Compound & Symmetry & Method & Result \\
\hline
tetragonal V$_{2}$Se & P4/nmm & HSE06+D3(BJ) & calculated band gap 0.0 eV \\
tetragonal MoKPO$_{5}$Cl & P4/nmm & r²SCAN & volume 17 Å³ per atom \\